DFT results

Task: estimate the DFT-PBEsol result for trigonal CdHgSTe (P3m1) (+0.8% biaxial strain in the (0001) plane).
Answer: total energy per atom referenced to zero strain 0.779 meV/atom and mean in-plane normal stress in the tension-positive convention 0.602 GPa

Q: What does rigid-ion Morse (force field) give for orthorhombic Sn2GeSiO8 (Cmmm) (-1% biaxial strain in the (010) plane)?
A: The total energy per atom referenced to zero strain is 4.484 meV/atom and the mean in-plane normal stress in the tension-positive convention is -7.085 GPa.

Task: estimate the PET-MAD-S 1.6+D3(BJ) (machine-learned potential) result for monoclinic ZrPtS4 (P2/m) (-1.5% uniaxial strain along [010]).
Answer: total energy per atom referenced to zero strain 2.189 meV/atom and σ (uniaxial, tension positive) -2.258 GPa

Task: estimate the DFT-PBEsol result for orthorhombic Bi4O4TeSe (Cmmm) (+1% uniaxial strain along [010]).
Answer: total energy per atom referenced to zero strain 0.450 meV/atom and σ (uniaxial, tension positive) 0.913 GPa

Q: What does DFT-PBE give for SnPbCd2Zn4Te8 (Pm) (+2.4% biaxial strain in the (010) plane, other dimensions held)?
A: The total energy per atom referenced to zero strain is 6.572 meV/atom and the mean in-plane normal stress in the tension-positive convention is 1.336 GPa.

Q: What does PET-OMat-S (machine-learned potential) give for rhombohedral MnFe3 (R-3m) (-0.5% biaxial strain in the (11-20) plane)?
A: The total energy per atom referenced to zero strain is 0.538 meV/atom and the mean in-plane normal stress in the tension-positive convention is -1.624 GPa.

Task: estimate the DFT-r2SCAN result for orthorhombic Ag3Cu3Sn2 (Pmm2) (+2% biaxial strain in the (001) plane, other dimensions held) (remark: doubtful).
Answer: total energy per atom referenced to zero strain 7.605 meV/atom

Q: What does PET-OMat-S (machine-learned potential) give for monoclinic PtPd2Ni5Si8 (Pm) (-3% biaxial strain in the (100) plane)?
A: The total energy per atom referenced to zero strain is 14.84 meV/atom and the mean in-plane normal stress in the tension-positive convention is -6.242 GPa.

Task: estimate the MACE-MPA-0 (machine-learned potential) result for tetragonal Ga3SbS4 (I4/mmm) (-1.5% biaxial strain in the (001) plane).
Answer: total energy per atom referenced to zero strain 4.239 meV/atom and mean in-plane normal stress in the tension-positive convention -2.207 GPa

Q: What does PET-OMAD-S (machine-learned potential) give for BaSrHf2O6 (P4/mmm) (+1% biaxial strain in the (001) plane)?
A: The total energy per atom referenced to zero strain is 3.233 meV/atom and the mean in-plane normal stress in the tension-positive convention is 3.614 GPa.

Q: What does PET-OMAD-S+D3(BJ) (machine-learned potential) give for SiO2 (C2/c) (-1.5% uniaxial strain along [100])?
A: The total energy per atom referenced to zero strain is 0.707 meV/atom and the σ (uniaxial, tension positive) is -1.092 GPa.

Task: estimate the MACE-MPA-0+D3(BJ) (machine-learned potential) result for orthorhombic aluminum oxychloride (Pmmn) (-1% uniaxial strain along [100]).
Answer: total energy per atom referenced to zero strain 0.887 meV/atom and σ (uniaxial, tension positive) -1.858 GPa

Q: What does MACE-MPA-0 (machine-learned potential) give for hexagonal Ti2Cr2AlN3 (P63mc) (-3% biaxial strain in the (0001) plane)?
A: The total energy per atom referenced to zero strain is 20.55 meV/atom and the mean in-plane normal stress in the tension-positive convention is -11.18 GPa.

Q: What does Tersoff (force field) give for monoclinic ordered Ge0.25Si0.75 (Cm) (-1% uniaxial strain along [001])?
A: The total energy per atom referenced to zero strain is 0.609 meV/atom and the σ (uniaxial, tension positive) is -0.867 GPa.

Task: estimate the PET-OMat-S (machine-learned potential) result for tetragonal Ba2YCu3O8 (P4/mmm) (+1% biaxial strain in the (001) plane).
Answer: total energy per atom referenced to zero strain 2.235 meV/atom and mean in-plane normal stress in the tension-positive convention 2.765 GPa

Task: estimate the PET-OMat-S (machine-learned potential) result for LiGaO2 (Pna21) (+0.5% biaxial strain in the (010) plane).
Answer: total energy per atom referenced to zero strain 0.293 meV/atom and mean in-plane normal stress in the tension-positive convention 0.815 GPa

Q: What does DFT-PBE give for zinc-blende GeC (F-43m) (-2% biaxial strain in the (001) plane)?
A: The total energy per atom referenced to zero strain is 11.13 meV/atom and the mean in-plane normal stress in the tension-positive convention is -7.441 GPa.

Task: estimate the EAM (force field) result for orthorhombic TaW4Mo3 (Cmmm) (+2% uniaxial strain along [010], other dimensions held).
Answer: total energy per atom referenced to zero strain 8.883 meV/atom and σ (uniaxial, tension positive) 8.711 GPa

Task: estimate the rev-vdW-DF2 result for hexagonal SnWTe4 (P-6m2) (+3% biaxial strain in the (0001) plane, other dimensions held) (remark: doubtful).
Answer: total energy per atom referenced to zero strain 17.21 meV/atom

Task: estimate the DFT-PBE result for 4H-silicon carbide (-1.2% biaxial strain in the (0001) plane).
Answer: total energy per atom referenced to zero strain 5.701 meV/atom and mean in-plane normal stress in the tension-positive convention -7.338 GPa

Task: estimate the PET-OMat-S (machine-learned potential) result for trigonal ordered InAs0.5Sb0.5 (P3m1) (+1.5% uniaxial strain along [0001]).
Answer: total energy per atom referenced to zero strain 1.890 meV/atom and σ (uniaxial, tension positive) 1.204 GPa

Q: What does DFT-PBEsol give for RuCoNiSi6 (P3m1) (+3% biaxial strain in the (0001) plane, other dimensions held) (remark: doubtful)?
A: The total energy per atom referenced to zero strain is 26.00 meV/atom.

Task: estimate the PET-MAD-S 1.6 (machine-learned potential) result for hexagonal Y3CdAlS7 (P63) (+0.75% biaxial strain in the (0001) plane).
Answer: total energy per atom referenced to zero strain 0.685 meV/atom and mean in-plane normal stress in the tension-positive convention 0.686 GPa

Q: What does MACE-MPA-0 (machine-learned potential) give for tetragonal K3Ta2NbO9 (P4/mmm) (+2% biaxial strain in the (110) plane, other dimensions held)?
A: The total energy per atom referenced to zero strain is 12.79 meV/atom and the mean in-plane normal stress in the tension-positive convention is 7.447 GPa.